First-principles data

* gas-phase reaction Hf(CH3O)3Cp + SiH3NHSiH3 → Hf(N(SiH3)2)(CH3O)2Cp + CH3OH, second reactant: a molecular model of an imide bridge; surface modeled: silicon nitride: ωB97X-D3(BJ) entropy of activation at 298 K and 1 bar (singlet pathway, from separated reactants) -227.0 J/(mol K), zero-point energy of the singlet transition state relative to the separated reactants -1.3 kJ mol⁻¹
* the gas-phase oxidative addition Pt(CH3)2(CO) + HCl → PtH(CH3)2Cl(CO): ωB97X-D3(BJ) entropy of activation at 298 K and 1 bar (singlet pathway, from separated reactants) -145.4 J/(mol K), zero-point energy of the singlet transition state relative to the separated reactants 4.2 kJ mol⁻¹
* gas-phase oxidative addition of NH3 to Ni(PF3)3 to form NiH(NH2)(PF3)3: ωB97X-D3(BJ) entropy of activation at 298 K and 1 bar relative to the separated reactants on the triplet path -128.8 J/(mol K), ZPE correction to ΔH‡ (triplet surface, relative to separated reactants) -15.7 kJ mol⁻¹
* insertion SiH4(g) + GeH2(g) → GeH3SiH3(g): ωB97X-D3(BJ) entropy of activation at 298 K and 1 bar (singlet pathway, from separated reactants) -125.9 J/(mol K), zero-point energy of the singlet transition state relative to the separated reactants 9.4 kJ mol⁻¹
* addition reaction MoO2I2 + HCl → MoO(OH)ClI2 in the gas phase: ωB97X-D3(BJ) entropy of activation at 298 K and 1 bar (singlet pathway, from separated reactants) -146.3 J/(mol K), zero-point energy of the singlet transition state relative to the separated reactants 0.1 kJ mol⁻¹
* gas-phase formation of SiCl4 and BHCl2 from SiHCl3 and BCl3 via ligand exchange: ωB97X-D3(BJ) entropy of activation at 298 K and 1 bar (singlet pathway, from separated reactants) -164.4 J/(mol K), zero-point energy of the singlet transition state relative to the separated reactants 4.6 kJ mol⁻¹
* the gas-phase protolysis SiHCl3 + H2O2 → SiHCl2OOH + HCl: ωB97X-D3(BJ) entropy of activation at 298 K and 1 bar (singlet pathway, from separated reactants) -162.3 J/(mol K), zero-point energy of the singlet transition state relative to the separated reactants -5.4 kJ mol⁻¹
* the gas-phase reaction MoCl5 + SiH(NH2)3 → MoHCl4 + SiCl(NH2)3, second reactant: a molecular model of a hydride on nitride; surface modeled: silicon nitride: ωB97X-D3(BJ) entropy change from separated reactants to the transition state on the doublet potential energy surface at 298 K and 1 bar -193.2 J/(mol K), ZPE correction to the doublet barrier height measured from the isolated reactants 4.4 kJ mol⁻¹
* AlH(CH3)2 + OH → Al(CH3)2 + H2O (abstraction, gas phase): ωB97X-D3(BJ) entropy change from separated reactants to the transition state on the doublet potential energy surface at 298 K and 1 bar -141.2 J/(mol K), ZPE correction to the doublet barrier height measured from the isolated reactants 9.7 kJ mol⁻¹
* gas-phase oxidative addition of HCl to Ni(PF3)3 to form NiHCl(PF3)3: ωB97X-D3(BJ) entropy of activation at 298 K and 1 bar (singlet pathway, from separated reactants) -145.7 J/(mol K), zero-point energy of the singlet transition state relative to the separated reactants 2.2 kJ mol⁻¹
* gas-phase reaction Ru(tmm)(CO)2 + SiH3NHSiH3 → RuH(N(SiH3)2)(tmm)(CO)2, second reactant: a molecular model of an imide bridge; surface modeled: silicon nitride; tmm: trimethylenemethane: ωB97X-D3(BJ) entropy of activation at 298 K and 1 bar (singlet pathway, from separated reactants) -197.7 J/(mol K), zero-point energy of the singlet transition state relative to the separated reactants -4.7 kJ mol⁻¹
* WBr5 + CH3 → WBr4 + CH3Br (abstraction, gas phase): ωB97X-D3(BJ) entropy of activation at 298 K and 1 bar relative to the separated reactants on the triplet path -119.8 J/(mol K), ZPE correction to ΔH‡ (triplet surface, relative to separated reactants) 6.2 kJ mol⁻¹
* gas-phase formation of InH(CH3)2 and Si(CH3)4 from In(CH3)3 and SiH(CH3)3 via ligand exchange: ωB97X-D3(BJ) entropy of activation at 298 K and 1 bar (singlet pathway, from separated reactants) -193.6 J/(mol K), zero-point energy of the singlet transition state relative to the separated reactants 7.9 kJ mol⁻¹
* gas-phase formation of AlHCl2 and SiH3SiH2Cl from AlCl3 and Si2H6 via ligand exchange: ωB97X-D3(BJ) entropy of activation at 298 K and 1 bar (singlet pathway, from separated reactants) -155.7 J/(mol K), zero-point energy of the singlet transition state relative to the separated reactants 5.7 kJ mol⁻¹
* reaction of CuCl with SiH4 to form Cu(SiH3) and HCl in the gas phase: ωB97X-D3(BJ) entropy of activation at 298 K and 1 bar (singlet pathway, from separated reactants) -109.0 J/(mol K), zero-point energy of the singlet transition state relative to the separated reactants -5.2 kJ mol⁻¹
* the gas-phase oxidative addition Rh(Me-amd)(CO)2 + NH3 → RhH(Me-amd)(NH2)(CO)2, Me-amd: N,N'-dimethylacetamidinate: ωB97X-D3(BJ) entropy of activation at 298 K and 1 bar (singlet pathway, from separated reactants) -148.3 J/(mol K), zero-point energy of the singlet transition state relative to the separated reactants -5.6 kJ mol⁻¹
* gas-phase reaction CH3CH2SH + cyclo[OSiH2OSiH2] → CH3CH2SSiH2OSiH2OH, second reactant: a molecular model of a siloxane ring of two Si; surface modeled: silica: ωB97X-D3(BJ) entropy of activation at 298 K and 1 bar (singlet pathway, from separated reactants) -161.1 J/(mol K), zero-point energy of the singlet transition state relative to the separated reactants -2.7 kJ mol⁻¹
* the gas-phase protolysis Ru(C2H5)Cp(CO)2 + HCOOH → Ru(C2H5)(HCOO)(CO)2 + CpH: ωB97X-D3(BJ) (ωB97X-V for some structures) entropy of activation at 298 K and 1 bar (singlet pathway, from separated reactants) -175.2 J/(mol K), zero-point energy of the singlet transition state relative to the separated reactants -12.7 kJ mol⁻¹
* the gas-phase ligand exchange VOCl3 + Al(CH3)3 → VO(CH3)Cl2 + Al(CH3)2Cl: ωB97X-D3(BJ) entropy of activation at 298 K and 1 bar (singlet pathway, from separated reactants) -194.5 J/(mol K), zero-point energy of the singlet transition state relative to the separated reactants 10.4 kJ mol⁻¹
* the gas-phase ligand exchange SiF4 + Al(CH3)3 → SiF3CH3 + Al(CH3)2F: ωB97X-D3(BJ) entropy of activation at 298 K and 1 bar (singlet pathway, from separated reactants) -169.9 J/(mol K), zero-point energy of the singlet transition state relative to the separated reactants 7.6 kJ mol⁻¹
* gas-phase oxidative addition WCp2 + HCl → WHCp2Cl: ωB97X-D3(BJ) entropy of activation at 298 K and 1 bar relative to the separated reactants on the triplet path -144.1 J/(mol K), ZPE correction to ΔH‡ (triplet surface, relative to separated reactants) 3.7 kJ mol⁻¹
* NbF5 + HCl → NbClF4 + HF (gas-phase protonolysis): ωB97X-D3(BJ) entropy of activation at 298 K and 1 bar (singlet pathway, from separated reactants) -139.3 J/(mol K), zero-point energy of the singlet transition state relative to the separated reactants 0.9 kJ mol⁻¹
* gas-phase ligand exchange MoO2(acac)2 + AlH3 → MoH(O)2(acac) + AlH2(acac), acac: acetylacetonate: ωB97X-D3(BJ) entropy of activation at 298 K and 1 bar (singlet pathway, from separated reactants) -172.1 J/(mol K), zero-point energy of the singlet transition state relative to the separated reactants 14.8 kJ mol⁻¹
* the gas-phase abstraction HfCl4 + SiH3 → HfCl3 + SiH3Cl: ωB97X-D3(BJ) entropy change from separated reactants to the transition state on the doublet potential energy surface at 298 K and 1 bar -131.1 J/(mol K), ZPE correction to the doublet barrier height measured from the isolated reactants 11.5 kJ mol⁻¹
* gas-phase oxidative addition of CH4 to RhCl(CO) to form RhH(CH3)Cl(CO): ωB97X-D3(BJ) entropy of activation at 298 K and 1 bar relative to the separated reactants on the triplet path -103.4 J/(mol K), ZPE correction to ΔH‡ (triplet surface, relative to separated reactants) -9.0 kJ mol⁻¹
* the gas-phase oxidative addition RhH(CO)3 + NH3 → RhH2(NH2)(CO)3: ωB97X-D3(BJ) entropy of activation at 298 K and 1 bar (singlet pathway, from separated reactants) -139.4 J/(mol K), zero-point energy of the singlet transition state relative to the separated reactants -1.9 kJ mol⁻¹
* gas-phase oxidative addition of CH3CH2I to Co(CO)3 to form Co(C2H5)I(CO)3: ωB97X-D3(BJ) entropy change from separated reactants to the transition state on the doublet potential energy surface at 298 K and 1 bar -166.8 J/(mol K), ZPE correction to the doublet barrier height measured from the isolated reactants -1.2 kJ mol⁻¹
* gas-phase reaction Si(CH3)3(OCH3) + Si(OH)3(Si(OH)3) → Si(CH3)3(Si(OH)3) + Si(OH)3(OCH3), second reactant: a molecular model of an oxygen vacancy, which is an Si-Si bond; surface modeled: silica: ωB97X-D3(BJ) entropy of activation at 298 K and 1 bar (singlet pathway, from separated reactants) -231.0 J/(mol K), zero-point energy of the singlet transition state relative to the separated reactants 13.2 kJ mol⁻¹
* gas-phase oxidative addition CuCp + NH3 → CuH(NH2)Cp: ωB97X-D3(BJ) entropy of activation at 298 K and 1 bar relative to the separated reactants on the triplet path -102.2 J/(mol K), ZPE correction to ΔH‡ (triplet surface, relative to separated reactants) -17.4 kJ mol⁻¹
* gas-phase reaction Si(CH3)3(NHSi(CH3)3) + SiF(OH)(OSiH3)2 → Si(CH3)3(OSiF(OSiH3)2) + Si(CH3)3(NH2), second reactant: a molecular model of a silanol beside a fluoride; surface modeled: silica: ωB97X-D3(BJ) entropy of activation at 298 K and 1 bar (singlet pathway, from separated reactants) -241.2 J/(mol K), zero-point energy of the singlet transition state relative to the separated reactants 14.2 kJ mol⁻¹
* gas-phase oxidative addition of HCl to Co(CO)3 to form CoHCl(CO)3: ωB97X-D3(BJ) entropy change from separated reactants to the transition state on the doublet potential energy surface at 298 K and 1 bar -111.8 J/(mol K), ZPE correction to the doublet barrier height measured from the isolated reactants 1.5 kJ mol⁻¹
* the gas-phase reaction HfCpCl3 + SiH(NH2)3 → HfHCl3 + Si(NH2)3(cyclo[CHCHCHCHCH]), second reactant: a molecular model of a hydride on nitride; surface modeled: silicon nitride: ωB97X-D3(BJ) (remark: another of the model's groups binds in the highest saddle, which may lie too low) entropy of activation at 298 K and 1 bar (singlet pathway, from separated reactants) -218.6 J/(mol K), zero-point energy of the singlet transition state relative to the separated reactants 7.4 kJ mol⁻¹